Crystal, Space group, Case, Method, Remark, Result
Cu₂Ru₃, #164, -, GGA-PBE, -, average DOS within approximately ±0.2 eV of the Fermi level 1.429 states/eV per atom; spin polarization near the Fermi level -3.16 %; maximum site-projected spin moment 0.724 μ_B
B2 CuZr, -, -, LAK, -, average DOS within approximately ±0.2 eV of the Fermi level 1.503 states/eV per atom; average band velocity magnitude at E_F 2.612 10⁵ m/s
B2 LaMg, Pm-3m, -, GGA-PBE, -, average DOS within approximately ±0.2 eV of the Fermi level 1.069 states/eV per atom; average band velocity magnitude at E_F 3.351 10⁵ m/s
S₂Se₂TaTi, -, sheet, GGA-PBEsol, -, average DOS within approximately ±0.2 eV of the Fermi level 0.773 states/eV per atom
BiGeSbTe₄, #160, "ε_biax = +2% in the (0001) plane, all other strains zero", DFT-LDA, doubtful, average DOS within approximately ±0.2 eV of the Fermi level 0.184 states/eV per atom
InLiO₂, #123, relaxed from P4mm, GGA-PBEsol, -, average DOS within approximately ±0.2 eV of the Fermi level 0.086 states/eV per atom; E − E(P4/mmm) -0.21 meV atom⁻¹
HfN₅V₄, #87, -, r²SCAN, -, average DOS within approximately ±0.2 eV of the Fermi level 0.494 states/eV per atom
GeSi₃Ti₄, #10, biaxially strained by +1.2% in the (001) plane, r²SCAN, -, average DOS within approximately ±0.2 eV of the Fermi level 0.476 states/eV per atom